| Crystal | Space group | System | Functional | Remark | Result |
|---|---|---|---|---|---|
| PdAsSe | No. 198 | r2SCAN-relaxed structure | HSE | - | product of bulk resistivity and electron mean free path, ρ₀λ, for constant mean free path 18.5 ×10⁻¹⁶ Ω m² |
| gas-phase reaction SiF2(CH3)2 → SiF2CH2 + CH4 | - | - | CCSD(T)//PBE0-D3(BJ) | not checked against measurements | ΔrH(298 K) 281.4 kJ/mol |
| *RuCl3 → *RuCl2 + *Cl over Ru(0001) | - | - | rev-vdW-DF2 | this method puts whole depositions too far uphill | energy of reaction with all species adsorbed separately -0.90 eV |
| α-quartz SiO2 | No. 154 | Zr_Si-O_i pair, charge 0, C1 symmetry, atom: the defect's O, with 1 O and 1 Zr as neighbours | r²SCAN | - | Einstein frequency along the stiffest axis (all other atoms fixed) 652 cm-1; second-highest vibrational wavenumber from the single-atom partial Hessian (all other atoms frozen) 522 cm-1; Einstein wavenumber along the softest principal axis (all other atoms fixed) 158 cm-1 |
| gaseous SF | - | name: sulfur monofluoride | B2GP-PLYP-D3(BJ)//ωB97X-D3(BJ) | - | AIE 10.06 eV; adiabatic electron affinity (AEA) 2.16 eV |
| gas-phase dissociation Mo(O)Et → MoEt + O | - | - | r²SCAN-D4//ωB97X-D3(BJ) | not checked against measurements | bond strength (BDE, 0 K) 6.16 eV |
| diamond cubic Si | Fd-3m | Se on Si's site next to a vacancy of Si, charge +1, spin 1/2, about Cs symmetry, nucleus: Se with 3 Si at 2.43 to 2.44 Å, part of the defect, 3.9 Å from the atom with the most spin | r²SCAN on HSE06 geometries | rough, as it's sensitive to the k-mesh; the isotropic part lacks core polarization; in a test radical the isotropic part was over 25% off the all-electron value | Fermi contact hyperfine parameter a of ⁷⁷Se 24.6 MHz; b(⁷⁷Se) in A∥ = a + 2b 0.62 MHz |
| gaseous Al(SiMe3)Cl2 | - | name: dichloro(trimethylsilyl)aluminium | ωB97M-V//ωB97X-D3(BJ) | - | Si 3p contribution to the orbital from which the electron is removed in vertical ionisation 32 %; Cl 3p contribution to the orbital from which the electron is removed in vertical ionisation 22 %; C 2p contribution to the orbital from which the electron is removed in vertical ionisation 12 %; Al 3s contribution to the orbital from which the electron is removed in vertical ionisation 12 %; Al 3p contribution to the orbital from which the electron is removed in vertical ionisation 8 %; H 1s contribution to the orbital from which the electron is removed in vertical ionisation 7 % |
| polar orthorhombic (Pca21) Hf0.5Zr0.5O2 with Ca on 3.12% of the cation sites and compensating vacancies on 1.56% of the O sites | - | (111) film at 0% biaxial strain, one quasi-random Zr16Hf15CaO63 cell, uniform polarization reversal with the polar and spacer layers swapping roles | GGA-PBEsol | not checked against measurements | polarization reversal barrier 53.1 meV per formula unit; ΔE between final and initial polarization states, E_final − E_initial, with dopants kept on their original sites 17.7 meV per formula unit; ½ΔP on switching, c-axis component 50.0 μC cm⁻² |
| AlMe2Cl adsorbed on bare amorphous Al2O3 | - | adsorbed as the whole molecule, 0.90 per square nanometre | RPBE-D3//r²SCAN+rVV10 | not checked against measurements; one small patch, and a learned potential made the glass; counts from the monomer, though the vapour can be largely dimers; at best metastable, as a reacted form is lower in r2SCAN+rVV10 | E_ads (negative for stable adsorption) -2.46 eV |
| stack of amorphous HfO2 on monolayer WSe2 | - | interface index 2 | TASK | one small model of the interface; the same calculation in HSE06 missed its lab check | valence band offset (VBM of monolayer WSe2 less that of amorphous HfO2) 1.83 eV; conduction band offset (CBM of amorphous HfO2 less that of monolayer WSe2) 2.00 eV |
| clean GaN (11-20) | - | reaction SiH4(g) → SiH3* + H* (dissociative adsorption; SiH3 goes to the N atom and H to the Ga atom) at two bonded surface atoms (bare Ga and bare N), lateral cell area of 1.14 nm² | rev-vdW-DF2//r²SCAN+rVV10 | not checked against measurements | E_ads of the unreacted molecule (negative = bound) -0.54 eV; E(product) − E(separated reactants) -1.67 eV |
| TaCl3⁻ formation through loss of neutral NH2 in DEA to gaseous TaCl3(NH2) | - | - | ωB97M-V//ωB97X-D3(BJ) | not checked against measurements; a ground state's spin is unsure | 0 K thermochemical limit for the reaction 2.74 eV |
| gaseous Si(vinyl)2 | - | name: divinylsilicon | ωB97X-D3(BJ) | - | stockholder (Hirshfeld) charge on Si 0.20 e; Hirshfeld charge on each vinyl ligand -0.10 e |
| monoclinic HfO2 | P21/c | N on O's site next to S on O's site, charge +1, on the O site with 3 Hf at 2.04 to 2.14 Å, atom: S with 1 N at 1.72 Å and 5 Hf at 2.42 to 3.27 Å, part of the defect | r²SCAN | - | net Bader charge on S in the ground state -0.34 e |
| reaction SiN(C(CH3)(NCH3))(CH3)* → Me-amd* + Si* on Ru/Si-terminated CsCl-type RuSi(110) | - | Me-amd: N,N'-dimethylacetamidinate | harmonic transition-state theory on rev-vdW-DF2 | this method missed its lab check on barriers; the barrier may be far too high, as the path may not begin at the reactant's lowest pose | log10 of the forward rate constant in s⁻¹ at 200 °C 9.0; log10 of the forward rate constant in s⁻¹ at 300 °C 9.6; log10 of the forward rate constant in s⁻¹ at 400 °C 10.0; log10 kb (s⁻¹ per site, unit coverages) at 300 °C 9.9 |
| Zr2SnC MAX phase | - | r2SCAN-relaxed structure | r²SCAN+SOC + Boltzmann transport with a constant mean free path | the same calculation in r2SCAN missed its lab check; a component's sign depends on the scattering that is assumed | low-field ordinary Hall constant at 295 K for a field applied along the a direction (positive if hole-like) -2.29 ×10⁻¹⁰ m³/C; RH (ordinary, B → 0, B ∥ c, T = 295 K, negative if electron-like) -1.50 ×10⁻¹⁰ m³/C; orientationally averaged weak-field ordinary Hall coefficient at 295 K -2.03 ×10⁻¹⁰ m³/C |
| an NbOI2-type monolayer of NbOBr2 | - | at +1% biaxial strain, relaxed from a polar start | LDA | the same calculation in r2SCAN+rVV10 missed its lab check | polar displacement of the metals along the metal-oxygen chain axis 0.084 Å |
| Cu | No. 225 | free-standing wire, 0.99 nm across and running along [111],, 42 atoms per unit cell | r²SCAN | - | proportion of bulk bonds up to 3.03 Å long missing from the unrelaxed as-cut structure 25 %; ratio of undercoordinated to total atoms Nuc/N_tot for the ideal bulk truncation 71 % |
| single F-for-O substitution in an amorphous oxide with cation composition In:Ga:Zn = 1:4:1 | - | O site originally coordinated by two Ga (1.83, 1.87 Å) and one In (2.25 Å), Fermi level at the CBM, referenced to ½F2 and ½O2 | HSE06 (relaxed in HSE06) | a learned potential made the glass; not checked against measurements; one site in one model | E^f (q = +1) -0.18 eV |
| intermediate in the gas-phase ligand metathesis AlF3 + AlI3 → AlF2I + AlFI2 | - | in the singlet state, with the new bonds and those yet to be cleaved | ωB97X-D3(BJ) | - | Al–F distance (bond broken in the reaction) 1.79 angstrom; MBO(Al–F) for the bond broken during the reaction 0.64; Al–I distance (bond broken in the reaction) 2.62 angstrom; MBO(Al–I) for the bond broken during the reaction 0.73; d(Al–I) for the bond formed by the reaction 2.58 angstrom; Mayer bond order of the Al–I bond formed in the reaction 0.74 |
| Sn at the Σ3 (111)[1-10] STGB of Mo (bcc) | - | Mo-site substitution, solute areal density 1.45 nm⁻² | r²SCAN | - | shortest Sn–Mo interatomic distance 2.89 angstrom; Bader charge qB of the Sn impurity -0.18 e; expansion normal to the boundary relative to the clean boundary 0.08 angstrom |
| the gas-phase reaction Hf(CH3O)(MeCp)2(CH3) + cyclo[OSiH2OSiH2] → Hf(OSiH2OSiH2OCH3)(MeCp)2(CH3) | - | second reactant: a molecular model of a siloxane ring of two Si; surface modeled: silica | PBE0-D3(BJ)//ωB97X-D3(BJ) | not checked against measurements | ΔrH(298 K) -163.4 kJ/mol |
| RhTe | No. 194 | J ⟂ [-12-10] within the (10-10) surface plane, single crystal, Fuchs-Sondheimer-type diffuse surfaces with p = 0 | r²SCAN + a Boltzmann size-effect model | not checked against measurements; its bulk resistivity comes from a calculation that missed its lab check | electrical resistivity as a 5 nm thin film at 295 K 28.3 uOhm cm; electrical resistivity as a 10 nm thin film at 295 K 24.2 uOhm cm; electrical resistivity as a 20 nm thin film at 295 K 22.0 uOhm cm |
| perovskite SrTiO3 with 4 Ca for Sr in 8 formula units | - | one quasi-random cell, (110) film clamped to the lattice of SrRuO3, space group P1 | GGA-PBEsol | not checked against measurements; functionals give different space groups; for one orientation of the dopants | lowest zone-centre optical mode frequency (40-atom cell, LO–TO splitting neglected) 46 cm-1; max. optical phonon freq. at Γ (40-atom cell, no NAC) 802 cm-1 |
| c-BAs | - | H_i center, charge -1, defect conc. 1E20 cm-3, w/o free-carrier scattering | r²SCAN + T-matrix and Boltzmann transport | this method missed its lab check on dopants that give free carriers | average phonon-defect scattering rate at 1.5 THz 0.19 ns⁻¹; average phonon-defect scattering rate at 2 THz 0.65 ns⁻¹; average phonon-defect scattering rate at 3 THz 5.2 ns⁻¹; average phonon-defect scattering rate at 4 THz 33 ns⁻¹; average phonon-defect scattering rate at 6 THz 40 ns⁻¹; average phonon-defect scattering rate at 8 THz 32 ns⁻¹ |
| perovskite SrTiO3:Ba (4 Ba_Sr per 8 f.u.) | - | one quasi-random cell, stress-free, space group Cc, pseudocubic axes a ≤ b ≤ c, single domain at 0 K and fixed strain | r²SCAN+rVV10 with PBEsol's Born charges and ε∞ | this method missed its lab check; functionals disagree over twofold along one direction; the cell is polar, so this may be a frozen ferroelectric's response; omits the quantum motion that keeps real SrTiO3 non-polar | directionally averaged static relative permittivity εr 110; a-axis static dielectric constant 120; εb(0) 120; c-axis static κ 90.5 |
| an isolated pair of neutral O and Ta atoms | - | lowest electronic state found, relative to the separate atoms | scalar-relativistic MP2 | not checked against measurements; lacks spin-orbit coupling, which matters here | interaction energy at a separation of 0.8 Å 140.9 eV; interaction energy at a separation of 0.9 Å 77.82 eV; interaction energy at a separation of 1 Å 42.10 eV; interaction energy at a separation of 1.1 Å 20.99 eV; interaction energy at a separation of 1.2 Å 7.781 eV; interaction energy at a separation of 1.3 Å -0.272 eV |
| BN | F-43m | Al on B's site, neutral, 1e20 defects/cm³ | HSE06 (partly with r²SCAN force constants) + T-matrix and Boltzmann transport | the same calculation in r2SCAN missed its lab check | lattice thermal conductivity at 300 K with a boundary scattering length of 20 nm 58.4 W/(m·K); lattice thermal conductivity at 300 K with a boundary scattering length of 100 nm 146 W/(m·K); lattice thermal conductivity at 300 K with a boundary scattering length of 1000 nm 284 W/(m·K) |
| the gas-phase dissociation WH2F3 → WH2F2 + F | - | - | CCSD(T)//ωB97X-D3(BJ) | not checked against measurements; a ground state's spin is unsure | bond strength (BDE, 0 K) 4.73 eV |
| H⁺ release from [Cr(H2O)6]³⁺ to form [Cr(OH)(H2O)5]²⁺ in aqueous solution | - | - | LC-ωPBE-D3(BJ)/SMD//B3LYP-D4 with no outer waters and a literature proton hydration energy | the same calculation in ωB97M-V/SMD missed its lab check; the method's mean absolute error on like measurements is 4.1 log units | pK_a at 25 °C -3.0 |
| rhombohedral YOF | No. 166 | As_i center | DD-RSH-CAM | the guest may have taken a host atom's site | distance between As and its nearest neighbor O in the +5 charge state 1.66 angstrom; distance between As and its nearest neighbor O in the +3 charge state 1.75 angstrom; distance between As and its nearest neighbor Y in the -3 charge state 2.55 angstrom |